{"formula": "Cd1 S3 Zn2", "sg": "P3m1", "xc": "DFT-PBEsol", "harmonic average of the effective mass of holes over crystal directions [m₀]": 0.384}
{"formula": "Zn5Se2Te3", "sg": "I-4m2", "xc": "PBEsol+D3(BJ)", "calculated lowest direct band-gap energy E_dir [eV]": 1.171}
{"formula": "O9 Pb4 Ta2", "sg": "P63/m", "xc": "hybrid DFT (HSE06)", "average volume per atom [Å3/atom]": 16}
{"formula": "Al1 F6 Y1", "sg": "Fm-3m", "xc": "mBEEF", "remark": "doubtful", "harmonic average of the effective mass of holes over crystal directions [m₀]": 4.012}